GGA-PBEsol run on (0 0 1) SrPtIn2 surface (Cmcm), film thickness 15.7 Å finished: mean distance to the nearest neighbour = 2.837 Å, distance between the film's outermost nuclei = 14.79 Å, shortest distance between two atoms = 2.747 Å
PET-OMat-S (machine-learned potential) run on (1 0 0) PdNiGe2 surface (Pmn21), film thickness 7.0 Å finished: surface energy = 1.10 J/m²
GGA-PBE run on (1 1 0) InBTeF4 surface (F-43m), film thickness 13.6 Å (remark: doubtful: the cells may differ in a second way, such as a distortion that only some of them made, so their differences needn't come from the stated change) finished: mean distance to the nearest neighbour = 1.774 Å, distance between the film's outermost nuclei = 21.67 Å, shortest distance between two atoms = 1.349 Å
GGA-PBE run on ScTaO4 (C2/m) (remark: doubtful: it includes the strain energy of another functional's geometry) finished: formation energy = -3.19 eV per atom
MACE-MPA-0 (machine-learned potential) run on SnGeBiSb3Te8 (Pm) finished: transverse speed of sound in a polycrystal = 1.225 km/s, elastic Debye temperature = 130.0 K
HSE06 run on (1 1 0) rock-salt CdO surface, film thickness 6.7 Å finished: calculated smallest direct gap = 0.649 eV; vs experiment: CdO (Fm-3m): smallest direct gap 2.29 eV (polycrystal, optical, degenerate n-type, annealed at 1000 C, Burstein-shifted, photocurrent spectroscopy)
r²SCAN run on (10-10) MgS surface (P63mc), film thickness 3.5 Å finished: electron affinity = 3.37 eV
rev-vdW-DF2 run on WMo5 (C2/m), (100) surface, 7.7 Å film (remark: doubtful: it includes the strain energy of another functional's geometry) finished: surface energy = 3.45 J/m²
r²SCAN run on C15 HfZn2 (Fd-3m) (remark: doubtful) finished: density of states within about 0.4 eV of the Fermi level = 0.858 states/eV per atom
r2SCAN+rVV10 run on Zn4Se2TeS (I-42m), (100) surface, 14.2 Å film finished: electron affinity = 3.83 eV
RPBE run on AlIn2N3 (Cmc21) finished: calculated band gap = 1.22 eV
GGA-PBE run on Ti2Nb3CN4 (Immm), (010) surface, 8.6 Å film (remark: doubtful: it includes the strain energy of another functional's geometry) finished: surface energy = 1.24 J/m²
rSCAN run on CuAl2S4, tin substituting for aluminum (4-fold site) in a sheet, 1 in every 8 substituted finished: density of states within about 0.4 eV of the Fermi level = 0.345 states/eV per atom
r2SCAN+D3(BJ) run on α-SnO, nitrogen substituting for oxygen, 1 in every 16 substituted finished: lattice constant a = 3.779 Å, lattice constant c = 4.747 Å, mean distance from the doped site to its 4 nearest neighbours = 2.154 Å, change in volume per atom = -1.583 %
GGA-PBE run on V2B3 (Cmcm), (001) surface, 6.0 Å film finished: work function = 4.77 eV
PET-OMat-S (machine-learned potential) run on RhCo2 (P-3m1) (remark: without LO-TO splitting) finished: highest zone-center phonon = 269 cm⁻¹